First-principles data

monoclinic Br2 Co1 F2 Ni1 (#6) was studied in HSE (remark: doubtful: it includes the strain energy of another functional's geometry), where its CoFBr–NiFBr mixing energy (P21/m endmembers as reference) equals 0.994 meV atom⁻¹.